Simulation summary

We ran HSE06 (partly with r²SCAN force constants) + T-matrix and Boltzmann transport on Au on Si's site in zinc-blende GeSi (space group F-43m) (ordered model, charge +1, no free-carrier scattering, 1e20 defects/cm³) (remark: the same calculation in r2SCAN missed its lab check on dopants that give free carriers; rough, as its electronic state depends on the k-points; the real, disordered material conducts heat much less well; rough, as an atom is too loosely held to be harmonic; the force constants are rough) and found that its average phonon-defect scattering rate at 0.5 THz is 13 ns⁻¹, its average phonon-defect scattering rate at 1 THz is 180 ns⁻¹, its average phonon-defect scattering rate at 1.5 THz is 100 ns⁻¹, its average phonon-defect scattering rate at 2 THz is 230 ns⁻¹, its average phonon-defect scattering rate at 3 THz is 100 ns⁻¹ and its average phonon-defect scattering rate at 4 THz is 110 ns⁻¹.

We ran PBEsol (partly with r²SCAN force constants) + T-matrix and Boltzmann transport on a substitutional N impurity at the Sb site in cubic gallium(III) antimonide (uncharged defects, concentration 1×10^20 cm^-3) (remark: the same calculation in r2SCAN missed its lab check; the host's gap nearly or wholly closes in this functional; sensitive to a small gap between the defect's levels) and found that its average phonon-defect scattering rate at 0.5 THz is 0.058 ns⁻¹, its average phonon-defect scattering rate at 1 THz is 1.6 ns⁻¹, its average phonon-defect scattering rate at 1.5 THz is 38 ns⁻¹, its average phonon-defect scattering rate at 2 THz is 100 ns⁻¹ and its average phonon-defect scattering rate at 3 THz is 29 ns⁻¹.

We ran PBEsol (partly with r²SCAN force constants) + T-matrix and Boltzmann transport on a substitutional Sb impurity at the Ga site in ZnInGaO4 (IGZO) (space group #160) (modeled as ordered, uncharged defects at 1E20/cm³) (remark: the same calculation in r2SCAN missed its lab check; the real, disordered material conducts heat much less well) and found that its average phonon-defect scattering rate at 0.5 THz is 0.11 ns⁻¹ and its average phonon-defect scattering rate at 1 THz is 4.2 ns⁻¹.